DFT results

r²SCAN gives ordered Cs$_{0.25}$Rb$_{0.75}$F$_2$ (No. 71) a formation energy per atom of -1.83 eV/atom. GGA-PBEsol predicts that a Hg$_3$Zn$_2$Se$_2$Te$_3$(010) slab (No. 8) (6.5 Å thick layer) has an E$_{surf}$ of 0.23 J/m^2.